Simulation summary

[DFT (PBE)] Mn6GaSn (No. 187) (remark: not the ground state): electronic DOS in a window of about ±0.2 eV centered on the Fermi energy = 1.198 states/eV per atom, spin polarization near the Fermi level = 13.19 %, maximum local spin moment = 1.850 Bohr magnetons
[SCAN] NaAg4Sb2 (No. 166) (remark: doubtful: it includes the strain energy of another functional's geometry): formation energy = -0.12 eV/atom
[DFT (PBE)] PdNi (P-3m1): electronic DOS in a window of about ±0.2 eV centered on the Fermi energy = 1.928 states/eV per atom, avg. Fermi velocity vF = 2.067 10⁵ m/s, spin polarization near the Fermi level = -74.54 %, maximum local spin moment = 0.821 Bohr magnetons
[rVV10] Sn3PbSeS3 (No. 221): calculated bandgap = 0.00 eV
[PET-OMat-S (machine-learned potential)] Cd3HgZn2S6 (No. 8): formation energy = -0.60 eV/atom
[vdW-DF2] 1T-hafnium(IV) selenide (No. 164), (0001)-plane biaxial strain: +1%: lowest optical-branch frequency at the BZ center (negative for an imaginary mode) = 64.17 cm⁻¹
[r2SCAN meta-GGA] SbAsV2O8 (No. 1): calculated bandgap = 1.53 eV
[PBE+U] Sr2CaMn3O6 (Fmmm): total magnetic moment per atom = 0.00 μB per atom